Computed values

Crystal	Space group	Case	Method	Result
Sr2O5I(100) slab	C2, no. 5	slab thickness = 4.5 Å	DFT (PBEsol)	vacuum work function 3.17 eV
PdLuSi	Fdd2, no. 43	-	PBEsol+DMFT	computed bandgap 0.00 eV